DFT results

crystal & space group & case & functional & remark & Seebeck coefficient (1e+18 cm⁻³ doping, 600 K) [uV/K] & Seebeck coefficient (1e+19 cm⁻³ doping, 600 K) [uV/K] & Seebeck coefficient (1e+20 cm⁻³ doping, 600 K) [uV/K] & Seebeck coefficient (1e+21 cm⁻³ doping, 600 K) [uV/K] \\
\hline
Ca$_{5}$Mo$_{2}$N$_{7}$ & P$\bar{1}$ & holes & r2SCAN with spin–orbit coupling & The undoped crystal's own electrons and holes change the coefficient by 10 μV/K or more up to 10¹⁸ per cm³ at 900 K, and the second set's often at heavier doping and lower temperature too. Those values hang on the gap, and on giving electrons and holes the same relaxation time. r2SCAN usually makes a gap too narrow. HSE06 gives these bands a gap of 2.20 eV; The holes are so heavy that they may hop rather than move in bands, which the calculation assumes & 706 & 507 & 307 & 94 \\